α-cristobalite SiO2(101) with 4.9 single silanols per nm², band of the bend of OH bonded to Si (mixed with the Si-O stretch of OH bonded to Si; motion of the slab's own bonds; the lower in wavenumber of 2 such; one mode per cell) at the reacting site after the step O-SiMe3* + Sn(NMe2)4 → O-Sn(NMe2)3* + SiMe3(NMe2) (earlier: SiMe3(NMe2) binds at O-H and loses NMe2 as HNMe2), 1.6 nm² cell
functional: r2SCAN+rVV10
remark: the product may have lower forms
assigned motion's contribution to the vibrational band: 51 %